| Compound | Symmetry | System | Method | Remark | Result |
|---|---|---|---|---|---|
| GaAlSb2 | P-4m2 | P_Sb, alloy with ordered site occupancies | r2SCAN+rVV10 | - | Q_Bader(P), q = 0 -1.53 e |
| H-covered GaN(0001) | - | neutral P atom on N's site, H on three top atoms in four, 1.05 nm² cell | r2SCAN+rVV10 | - | q_Bader(P), second atomic layer -0.99 e; Bader charge of P in the fifth subsurface layer -1.11 e |
| InAl3As4 | P-43m | P_i, alloy with ordered site occupancies | r²SCAN | - | Q_Bader(P), q = +1 -0.88 e; Q_Bader(P), q = -1 -1.42 e |
| 4H-SiC | - | P_i | r²SCAN | the guest may have taken a host atom's site | Q_Bader(P), q = +5 2.48 e |